At the MACE-MPA-0 (machine-learned potential) level, YWAs3 (space group P21/m) (-1% biaxial strain in the (001) plane) shows a volume of 30 Å³ per atom. At the rev-vdW-DF2 level, W₂VSe₆ (space group C2/m) shows a volume of 21 Å³ per atom.